## rhombohedral titanium tribromide (R-3, No. 148), neutral interstitial oxygen, cell size N_atoms = 32
vdW-DF-C09 results
near-Fermi-level density of states (DOS, window half-width ≈ 0.4 eV): 0.519 states/eV per atom
spin polarization around the Fermi energy: 82.84 %
net spin magnetic moment per cell: 6 μ_B
maximum spin magnetic moment on a single atom: 0.962 μ_B

## rhombohedral magnesium germanium nitride (R3m, No. 160), (11-20)-oriented surface, film thickness 6.4 Å
HSE06@PBE results
conduction band minimum below the vacuum level: 3.77 eV

## romarchite (tin monoxide), isolated sheet, 2 layers thick
r²SCAN+rVV10 results
mean nearest-neighbor separation: 2.221 Å
separation of the outermost nuclei along the surface normal: 7.180 Å
mean interlayer distance: 4.840 Å

## WC-type molybdenum phosphide, (11-20)-oriented surface, film thickness 6.5 Å
PBE results
near-Fermi-level density of states (DOS, window half-width ≈ 0.2 eV): 0.783 states/eV per atom